Computed values

| crystal | theory | remark | result |
|---|---|---|---|
| O transport along the Σ7 symmetric tilt grain boundary of fcc Ir (boundary plane (321), tilt axis [1̄11]) | r2SCAN | this method missed its lab check | sum of migration energy along [1̄11] and any defect formation energy 1.20 eV; sum of migration energy along [14̄5] and any defect formation energy 1.56 eV; activation energy difference relative to bulk diffusion, along the easiest direction -1.66 eV; E_a,gb(min) − E_a,bulk + ΔE_seg -2.78 eV |
| S transport along the Σ11 (332)/[11̄0] symmetric tilt grain boundary in face-centred cubic Cu | r2SCAN | this method missed its lab check | sum of migration energy along [11̄0] and any defect formation energy 0.63 eV; sum of migration energy along [113̄] and any defect formation energy 1.30 eV; activation energy difference relative to bulk diffusion, along the easiest direction -0.84 eV; E_a,gb(min) − E_a,bulk + ΔE_seg -1.52 eV |
| Al diffusion along the fcc Rh Σ3[11̄0](112) STGB | RPBE | the same calculation in r2SCAN missed its lab check | sum of migration energy along [11̄0] and any defect formation energy 2.24 eV; sum of migration energy along [111̄] and any defect formation energy 2.31 eV; activation energy difference relative to bulk diffusion, along the easiest direction -0.96 eV; E_a,gb(min) − E_a,bulk + ΔE_seg -1.05 eV |
| Sn diffusion along the Σ7 (21-30)[0001] symmetric tilt grain boundary in hcp Ru | r2SCAN | this method missed its lab check | sum of migration energy along [0001] and any defect formation energy 3.36 eV; sum of migration energy along [45̄10] and any defect formation energy 4.28 eV; activation energy difference relative to bulk diffusion, along the easiest direction -1.43 eV; E_a,gb(min) − E_a,bulk + ΔE_seg -2.99 eV |